Simulation summary

titanium platinum silicide TiPtSi (space group F-43m, #216)
functional: DFT (LDA)
crystal density: 9.174 g/cm^3
average nearest-neighbor distance: 2.516 Å
lattice constant a: 5.811 Å
mean Si–neighbor distance (4 nearest neighbors): 2.516 Å

hafnium cobalt germanide HfCo2Ge (space group P4/mmm, #123)
functional: DFT-PBEsol
crystal density: 11.42 g/cm^3
average nearest-neighbor distance: 2.575 Å
lattice constant a: 3.119 Å
length of lattice vector c: 5.519 Å
mean Ge–neighbor distance (8 nearest neighbors): 2.547 Å

ScTlSeS (space group P2/m, #10), superlattice, 1/1 stacking
functional: DFT-PBEsol
crystal density: 6.331 g/cm^3
average nearest-neighbor distance: 2.751 Å
lattice constant a: 6.606 Å
lattice parameter b: 3.818 Å
length of lattice vector c: 7.816 Å
β (conventional cell): 106.5 degrees

InGa3As2P2 (space group Pm, #6)
functional: DFT-PBEsol
crystal density: 4.922 g/cm^3
average nearest-neighbor distance: 2.412 Å
lattice constant a: 6.574 Å
lattice parameter b: 3.975 Å
length of lattice vector c: 6.917 Å
β (conventional cell): 90.11 degrees

CoPd2Ni2 intermetallic (space group R3m, #160)
functional: DFT-PBEsol
crystal density: 10.53 g/cm^3
average nearest-neighbor distance: 2.526 Å
lattice constant a: 2.612 Å
length of lattice vector c: 31.18 Å
mean Pd–neighbor distance (12 nearest neighbors): 2.610 Å

Al2AsP (space group P-4m2)
functional: DFT-PBE
crystal density: 2.997 g/cm^3
average nearest-neighbor distance: 2.425 Å
lattice constant a: 3.972 Å
length of lattice vector c: 11.23 Å
mean Al–neighbor distance (4 nearest neighbors): 2.432 Å

PdPtGeSi (space group Pm, #6), superlattice, 1/1 stacking
functional: DFT-PBE
crystal density: 10.44 g/cm^3
average nearest-neighbor distance: 2.486 Å
lattice constant a: 5.790 Å
lattice parameter b: 3.608 Å
length of lattice vector c: 6.125 Å
β (conventional cell): 90.13 degrees

AlGaPAs (space group R3m, #160), superlattice, 2/2 stacking
functional: DFT-PBEsol
crystal density: 3.912 g/cm^3
average nearest-neighbor distance: 2.386 Å
lattice constant a: 3.936 Å
length of lattice vector c: 38.46 Å
mean Al–neighbor distance (4 nearest neighbors): 2.410 Å
mean Ga–neighbor distance (4 nearest neighbors): 2.407 Å